formula; space group; system; method; result; measured
Ni3Ga3Sn; P-3m1; -; r2SCAN meta-GGA; magnetic moment 0.0 μB/atom; -
(112) monoclinic NiMgY2O6 surface; P2_1/c; no spin; r2SCAN meta-GGA; surface energy σ 1.6 J m-2; -
Ni4Zn3Ge; Im-3m; -; r2SCAN meta-GGA; bulk elastic modulus 174 GPa; -
trigonal Mg2Sc6B8F; P-3m1; -; r2SCAN meta-GGA; "modulus of rigidity 75 GPa; elastic modulus (E) 185 GPa"; -
monoclinic ordered In0.5Al0.5Te; C2/c; -; r2SCAN+rVV10; "volumetric mass density 4.98 g/cm3; formation energy ΔE_cp relative to the most competing phases 50 meV per atom; energy of cohesion 3.25 eV/atom"; -
tetragonal PtMg2O4; I-42d; -; r2SCAN meta-GGA; magnetic moment 0.0 μB/atom; -
orthorhombic MnPbO4; Pbcn; -; r2SCAN+U; mean atomic volume 11 A^3/atom; -
tetragonal TiTmGe; P4/nmm; -; r2SCAN meta-GGA; bulk elastic modulus 98 GPa; -
Mg7Nb18O36; P-3m1; -; r2SCAN meta-GGA; formation energy per atom -2.7 eV/atom; -
monoclinic ZrAg2CaO4; P2/c; -; r2SCAN meta-GGA; "volumetric mass density 5.50 g/cm3; formation energy ΔE_cp relative to the most competing phases 6 meV per atom; energy of cohesion 5.41 eV/atom"; -
BiGaO4; Cmmm; -; r2SCAN meta-GGA; mean atomic volume 12 A^3/atom; -
orthorhombic TlO2H; Pmn2_1; -; r2SCAN+rVV10; bulk elastic modulus 111 GPa; -
TlMg5Cd2InSe8; P2/m; -; r2SCAN meta-GGA; "modulus of rigidity 17 GPa; elastic modulus (E) 45 GPa"; -
orthorhombic AlTi5GeSi8; Amm2; -; r2SCAN meta-GGA; "volumetric mass density 4.31 g/cm3; formation energy ΔE_cp relative to the most competing phases 22 meV per atom; energy of cohesion 5.08 eV/atom; electronic density of states at the Fermi level N(E_F) 0.26 per eV per atom"; -
cubic Mn2Lu2O7; Fd-3m; -; r2SCAN+U; calculated bandgap 1.7 eV; -
tetragonal Zn6K2O7; P4_2/mnm; -; r2SCAN+rVV10; magnetic moment 0.0 μB/atom; -
(221) cubic GaPd2Mg surface; Fm-3m; -; r2SCAN meta-GGA; WF 4.1 eV; -
α-quartz-type FePO4; -; -; r2SCAN meta-GGA; formation energy per atom -2.1 eV/atom; formation enthalpy = -1267 kJ/mol (α, 298 K)
triclinic K3AgMg4(AsO4)4·4H2O; P1; -; HSE06 hybrid DFT; mean atomic volume 12 A^3/atom; -
rhombohedral GaZnPS; R3m; -; r2SCAN+rVV10; mean atomic volume 20 A^3/atom; -
triclinic MoCu8Tl23IBr47; P1; -; r2SCAN+U+rVV10; formation energy per atom -0.7 eV/atom; -
orthorhombic Ta3B4; Immm; single copper impurity atom; r2SCAN meta-GGA; "solution energy of Cu 1.42 eV; solution energy of Cu at the solubility limit 1.42 eV; volume change per Cu solute atom 7.5 Å³; solution enthalpy difference (at saturation minus from the element) 0.00 eV"; -
monoclinic TaSbO5; Cc; -; r2SCAN meta-GGA; formation energy per atom -2.3 eV/atom; -
rhombohedral ordered CdTe0.8S0.2; R3m; -; r2SCAN+rVV10; magnetic moment 0.0 μB/atom; -
monoclinic In2Sc3KSe6; C2/m; -; the study of doping limits (r2SCAN+rVV10, against HSE06's band edges); "p-type pinning level E_pin − E_VBM -0.67 eV; n-type doping limit below the conduction band minimum 1.06 eV"; -
trigonal MoK3O5; P-3m1; -; r2SCAN+U; formation energy per atom -1.9 eV/atom; -
trigonal Hf2Sc6N7; P-3m1; -; r2SCAN meta-GGA; formation energy per atom -2.0 eV/atom; -
triclinic Na8O8H6; P-1; -; r2SCAN+rVV10; calculated smallest valence-to-conduction band separation at the same k-point 3.10 eV; -
VMo7PdAu3; P2/m; -; r2SCAN meta-GGA; formation energy per atom 0.0 eV/atom; -
tetragonal Ni2La2SrB2ON2; I4/mmm; -; r2SCAN+rVV10; "volumetric mass density 6.62 g/cm3; formation energy ΔE_cp relative to the most competing phases 31 meV per atom; energy of cohesion 5.95 eV/atom; electronic density of states at the Fermi level N(E_F) 0.38 per eV per atom"; -
orthorhombic Sn3HfO8; Cmmm; -; the study of doping limits (r2SCAN, against HSE06's band edges); p-type pinning level E_pin − E_VBM 0.64 eV; -
orthorhombic Ca8Ga12O27; Amm2; -; HSE06 hybrid DFT; mean atomic volume 16 A^3/atom; -